First-principles data

When lead at the gallium position (PbGa) in IGZO (InGaZnO4) (R3m, No. 160) (1-in-4 replacement) is calculated with PBE+D3(BJ) (remark: doubtful), the total magnetization of the cell is 0.018 Bohr magnetons and the largest on-site spin moment is 0.003 Bohr magnetons.

When neutral bismuth on the thallium site (BiTl) in thallium bismuth selenide (TlBiSe2) (R-3m, No. 166) (biaxially strained by +1.2% in the (0001) plane (ordered-cell indices), supercell of 28 atoms) is calculated with hybrid DFT (HSE06) (remark: doubtful), the total magnetization of the cell is 0.000 Bohr magnetons.